Calculated properties

| Crystal | Symmetry | Functional | Remark | D_calc [g/cm3] | Average nearest-neighbor distance ⟨dNN⟩ [Å] | Lattice parameter a [Å] | Unit-cell edge length c [Å] | Mean bond length between the Fe site and its 8 nearest neighbours [Å] | expt. |
|---|---|---|---|---|---|---|---|---|---|
| FeSb | P63/mmc | PBEsol | not the ground state | 8.827 | 2.534 | 3.949 | 4.949 | 2.564 | density = 8.05 g/cm³ (hexagonal, X-ray diffraction), a = 4.124, c = 5.173 Å (B8_1) |